{"formula": "4H-silicon carbide", "case": "carbon self-interstitial complexed with silicon on the carbon site, 4H polytype, charge +1, spin 1/2, on the quasi-cubic site of C, about Cs symmetry, nucleus: Si with 4 C at 1.85 to 1.88 Å, 2.76 Å from the atom with the most spin, mean of 2 alike", "xc": "DD-PBE0 on HSE06 geometries", "remark": "this charge is never the stable one", "net spin within the atom's Voronoi cell [electrons]": 0.040}
{"formula": "monoclinic hafnium oxide", "case": "copper interstitial complexed with zirconium at the hafnium position, charge 0, spin 1/2, about C1 symmetry, nucleus: Hf with 7 O at 2.04 to 2.28 Å, 3.45 Å from the atom with the most spin", "xc": "DD-PBE0 on HSE06 geometries", "remark": "this charge is never the stable one", "net spin within the atom's Voronoi cell [electrons]": 0.017}
{"formula": "diamond cubic Si", "sg": "Fd-3m", "case": "B on Si's site next to interstitial Ni, charge 0, spin 1/2, about Cs symmetry, nucleus: Ni with 1 B at 2.10 Å and 7 Si at 2.44 to 2.77 Å, part of the defect and with the most spin", "xc": "HSE06", "net spin within the atom's Voronoi cell [electrons]": 0.809, "Ns↑ − Ns↓ in the atom's PAW sphere [electrons]": 0.005, "net p-electron spin within the atom's projector augmented-wave sphere [electrons]": 0.001, "d-projected spin magnetization within the atom's PAW sphere [electrons]": 0.809}
{"formula": "HZO (HfZrO4)", "sg": "Pc, no. 7", "case": "tungsten at the hafnium position complexed with fluorine at the oxygen position, polar orthorhombic phase, Hf and Zr in alternate (001) planes, charge 0, spin 3/2, on the O site with 2 Hf and 1 Zr at a mean 2.11 Å, about C1 symmetry, nucleus: Zr with 7 O at 2.04 to 2.29 Å, 3.42 Å from the atom with the most spin", "xc": "r²SCAN on HSE06 geometries", "net spin within the atom's Voronoi cell [electrons]": 0.015}